Compound	Symmetry	Case	Functional	Remark	Result
Zr<sub>2</sub>CoNi (100) surface	P2<sub>1</sub>/m, no. 11	film thickness 9.8 Å	r2SCAN meta-GGA	-	DOS within ~0.2 eV of E<sub>F</sub> 0.860 states/eV per atom
Ir<sub>4</sub>Co<sub>5</sub>	I4/mmm, no. 139	-	r2SCAN meta-GGA	-	DOS within ~0.2 eV of E<sub>F</sub> 1.099 states/eV per atom; spin polarisation near the Fermi level -27.44 %; max. atomic spin moment m<sub>s</sub> 1.926 μ_B
WIr<sub>3</sub>Co<sub>2</sub>	-	(110)-oriented slab, slab thickness of about 8 Å, surface indexed in the ordered cell	HISS	doubtful: the run may have ended in a false, metastable or unconverged electronic or spin state	DOS within ~0.2 eV of E<sub>F</sub> 0.342 states/eV per atom; spin polarisation near the Fermi level 10.52 %; max. atomic spin moment m<sub>s</sub> 2.488 μ_B
La<sub>2</sub>Sc (10-10) surface	R32, no. 155	film thickness 5.3 Å	DFT (PBEsol)	-	DOS within ~0.2 eV of E<sub>F</sub> 1.806 states/eV per atom
Sc<sub>4</sub>ZrRu<sub>5</sub>	P4/mmm, no. 123	-	DFT-LDA	-	DOS within ~0.2 eV of E<sub>F</sub> 0.825 states/eV per atom
Nb<sub>2</sub>Co	I4/mcm, no. 140	-	MS-B86bl	-	DOS within ~0.2 eV of E<sub>F</sub> 0.898 states/eV per atom
Np<sub>2</sub>Ni<sub>2</sub>In	P4/mbm, no. 127	-	LDA (VWN)	not the ground state	DOS within ~0.2 eV of E<sub>F</sub> 3.276 states/eV per atom; spin polarisation near the Fermi level 77.61 %; max. atomic spin moment m<sub>s</sub> 3.182 μ_B
HfNi<sub>7</sub>As<sub>2</sub> (100) surface	I4/mmm, no. 139	film thickness 3.7 Å	HSE06 hybrid DFT	-	DOS within ~0.2 eV of E<sub>F</sub> 0.171 states/eV per atom
VSn (10-11) surface	P6/mmm, no. 191	film thickness 7.6 Å	r2SCAN meta-GGA	doubtful: the average over energy may be far from the value at the Fermi level itself, and can even change the other way	DOS within ~0.2 eV of E<sub>F</sub> 0.814 states/eV per atom
Hf<sub>2</sub>ZrRhAu<sub>2</sub>Al<sub>3</sub> (010) surface	Amm2, no. 38	film thickness 17.4 Å	r²SCAN+SOC	-	DOS within ~0.2 eV of E<sub>F</sub> 0.483 states/eV per atom
WAl	-	(001) film, about 12 Å thick ({100} on the underlying cubic axes), with Cu for the outermost Al	mTASK	-	DOS within ~0.2 eV of E<sub>F</sub> 0.896 states/eV per atom
Nb2GaC	R-3m	-	HSE06 hybrid DFT	-	DOS within ~0.2 eV of E<sub>F</sub> 0.360 states/eV per atom; average Fermi velocity 5.858 10⁵ m/s
CaMnFeSi<sub>2</sub> (100) surface	I-4m2, no. 119	film thickness 5.8 Å	BLYP	-	DOS within ~0.2 eV of E<sub>F</sub> 0.691 states/eV per atom; spin polarisation near the Fermi level -26.94 %; max. atomic spin moment m<sub>s</sub> 3.112 μ_B
Cr<sub>3</sub>Pd<sub>2</sub>	-	(110)-oriented slab, thickness ≈ 8 Å	optPBE-vdW	-	DOS within ~0.2 eV of E<sub>F</sub> 0.957 states/eV per atom
LaPdAuIn	R3m, no. 160	-	r2SCAN meta-GGA	-	DOS within ~0.2 eV of E<sub>F</sub> 0.611 states/eV per atom; average Fermi velocity 5.248 10⁵ m/s
IrGa<sub>2</sub> (10-10) surface	P-62m, no. 189	film thickness 12.3 Å	HSE06 hybrid DFT	-	DOS within ~0.2 eV of E<sub>F</sub> 0.328 states/eV per atom
CdCoOS	P4/nmm	-	r2SCAN meta-GGA	-	DOS within ~0.2 eV of E<sub>F</sub> 0.266 states/eV per atom; spin polarisation near the Fermi level -1.97 %; max. atomic spin moment m<sub>s</sub> 2.267 μ_B
MgLaCuGa2	I-4m2	(100) surface, 6.4 Å film	r²SCAN+SOC	-	DOS within ~0.2 eV of E<sub>F</sub> 0.653 states/eV per atom
V<sub>2</sub>HfMoO<sub>8</sub> (010) surface	Cmm2, no. 35	film thickness 10.0 Å	HSE06 hybrid DFT	-	DOS within ~0.2 eV of E<sub>F</sub> 0.100 states/eV per atom; spin polarisation near the Fermi level 100 %; max. atomic spin moment m<sub>s</sub> 1.526 μ_B
Mg3La4Sc	P4/mmm	(110) surface, 13.7 Å film	r²SCAN+D3(BJ)-ATM	-	DOS within ~0.2 eV of E<sub>F</sub> 1.238 states/eV per atom
TiSiNbGe<sub>3</sub>	C2, no. 5	-	HSE06 hybrid DFT	-	DOS within ~0.2 eV of E<sub>F</sub> 0.255 states/eV per atom
RuPtP	-	(110)-oriented slab, thickness ≈ 8 Å	vdW-DF-cx	-	DOS within ~0.2 eV of E<sub>F</sub> 0.536 states/eV per atom
BaIrAs2	-	(001) film, about 11 Å thick (on the ordered crystal's own axes), with Ru for the outermost Ir	r2SCAN meta-GGA	-	DOS within ~0.2 eV of E<sub>F</sub> 0.408 states/eV per atom
Mo<sub>2</sub>AlC (11-20) surface	R3m, no. 160	film thickness 7.5 Å	HSE06 hybrid DFT	-	DOS within ~0.2 eV of E<sub>F</sub> 0.484 states/eV per atom
Ni<sub>5</sub>SiSe<sub>2</sub>	I4/mmm, no. 139	freestanding sheet, 1L	v2-sregTM	-	DOS within ~0.2 eV of E<sub>F</sub> 0.581 states/eV per atom
Au<sub>3</sub>Ag<sub>4</sub>Sn<sub>2</sub>	C2/m, no. 12	-	r2SCAN meta-GGA	-	DOS within ~0.2 eV of E<sub>F</sub> 0.320 states/eV per atom
RhSn<sub>4</sub> (110) surface	Ccce, no. 68	film thickness 11.1 Å	HSE06 hybrid DFT	-	DOS within ~0.2 eV of E<sub>F</sub> 0.282 states/eV per atom
Po	Pm-3m	-	DFT-LDA	-	DOS within ~0.2 eV of E<sub>F</sub> 0.590 states/eV per atom; average Fermi velocity 15.71 10⁵ m/s
Nb<sub>3</sub>WC<sub>4</sub> (11-20) surface	R-3m, no. 166	film thickness 6.3 Å	HSE12	doubtful	DOS within ~0.2 eV of E<sub>F</sub> 0.283 states/eV per atom
Au2Bi3	P63/mmc	-	DFT (PBEsol)	doubtful	DOS within ~0.2 eV of E<sub>F</sub> 0.450 states/eV per atom
Ti<sub>3</sub>Ir<sub>2</sub>NiGa<sub>3</sub>	P-62m, no. 189	-	HSE06 hybrid DFT	-	DOS within ~0.2 eV of E<sub>F</sub> 0.100 states/eV per atom
Fe<sub>2</sub>Ni (001) surface	Cmcm, no. 63	film thickness 5.1 Å	DFT (PBEsol)	-	DOS within ~0.2 eV of E<sub>F</sub> 1.114 states/eV per atom; spin polarisation near the Fermi level -67.82 %; max. atomic spin moment m<sub>s</sub> 2.891 μ_B